the F-43m phase of GaSb with Ge-for-Ga substitution at 6.25% of the Ga positions (doping level 1.1×10²¹ cm⁻³) (periodic doping, neutral charge state, lattice vectors held at pristine r2SCAN+rVV10 values, SOC off) was studied in HSE06 on r²SCAN geometries (remark: not checked against measurements), where its shift of the lowest split CBM level upon doping equals -0.324 eV, its unfolded spectral weight of the lowest component of the split conduction band minimum equals 76 %, its dopant-induced shift of the second-lowest CBM sublevel equals 0.297 eV and its spectral weight of the second-lowest CBM-derived level equals 20 %.